Simulation summary

According to LAK on r²SCAN geometries, an O atom (bonded to 3 In and 1 Zn at 1.93 to 2.31 Å) in amorphous indium zinc oxide with an atomic In:Zn ratio of 5:1 (undefected host, quenched structure no. 7) (remark: such values missed their lab check; a learned potential made the glass) has a ¹⁷O QCC (C_Q) of 1.26 MHz.
At the PBEsol on rescaled r²SCAN geometries level, cleavage through a sheet of interstitial O in the (100) plane of Cu (Fm-3m) (3.92 O per nm² or 1 per 4 primitive cells of the plane, neutral cell, cut between atomic planes 1.79 Å apart) (remark: not checked against measurements) shows a change in relaxed ideal work of fracture per O atom (energy at the new surface minus that in the bulk, negative if embrittling) of -2.49 eV, a relative change in relaxed work of separation with respect to the pure crystal of -43.1 % and a relaxed cleavage energy (sum over both faces) of 2.07 J/m^2.